Crystal; Space group; Case; Theory; Remark; Result
orthorhombic LuN4Zr3; Cmmm; -; PBEsol; -; resistivity at 300 K 14 μΩ cm
rhombohedral LuNaSe2; R-3m; -; r2SCAN50; -; theoretical smallest direct gap 6.514 eV
monoclinic Ag2AsBiO6; C2; +1.2% [100] uniaxial strain; PET-OMat-S (machine-learned potential); -; volume 14 Å³ per atom
CsKAgF5; Pmmm; -; HSE12s; doubtful: it relaxed to a cell whose proportions differ from the given one's by over 8%; volume 21 Å³ per atom
monoclinic CaH4Mg3N4; P2; -; SOGGA; doubtful; hole mass (harmonic mean over directions) 1.657 m_e
tetragonal H4LiNS4W; I-4; -; HISS; -; theoretical smallest direct gap 3.219 eV
CaZrIr2Al; I-4m2; -; HSE06; -; volume 20 Å³ per atom
hexagonal HfS4W; P-6m2; same cell size and shape as WMoS4; r2SCAN+D3(BJ); -; "mean distance to the nearest neighbour 2.432 Å; mean distance from the Hf site to its 6 nearest neighbours 2.463 Å"